Within r²SCAN, InGa2Al2Sb5 (R3m) (remark: without LO-TO splitting) is found to have a top zone-centre optical mode of 326 cm-1.

Within PBEsol, AgHg2InS4 (I-42m, #121) (remark: without LO-TO splitting) is found to have a top zone-centre optical mode of 298 cm-1.

LiO4RbTe (I-4, #82) was studied in PET-OMat-S+D3(BJ) (machine-learned potential) (remark: without LO-TO splitting), where its top zone-centre optical mode equals 768 cm-1.

NiTa2V (P4/mmm, #123) was studied in vdW-DF3-opt1 (remark: without LO-TO splitting), where its top zone-centre optical mode equals 270 cm-1.

Within r²SCAN, CSi6Sn3 (Imm2, #44) (remark: without LO-TO splitting) is found to have a top zone-centre optical mode of 488 cm-1.

Within PBEsol, Ga2O (P63mc, #186) (remark: without LO-TO splitting) is found to have a top zone-centre optical mode of 466 cm-1.

Within PBEsol, La2Rh (R-3m, #166) (remark: doubtful: it relaxed to a cell whose proportions differ from the given one's by over 8%; without LO-TO splitting) is found to have a top zone-centre optical mode of 134 cm-1.

GeLa2Rh3 (R-3m, #166) (-3% (0001) biaxial strain) was studied in HSE06 (remark: without LO-TO splitting), where its top zone-centre optical mode equals 268 cm-1.